First-principles data

Calculations on Os_Si in 4H-carborundum (polytype 4H, quasicubic (k) Si lattice site, defect charge +1, total spin 1/2, point group ≈ Cs) with HSE06 hybrid DFT yield a net spin magnetization summed over all C sites of 0.18 electrons, a net spin magnetization summed over all Os sites of 0.67 electrons and a net spin magnetization summed over all Si sites of 0.15 electrons.